DFT results

free-standing (-111) slab of monoclinic (P21/c) ZrO2 with 6 cation layers, with 2 H2O taken up on each face, doped with 1 Si for Zr per 44 Å² cell, dopants in the middle layers by r2SCAN+rVV10 (remark: not checked against measurements; sensitive to the arrangement of H) -> size of the change in the vacuum-level discontinuity caused by doping 0.46 eV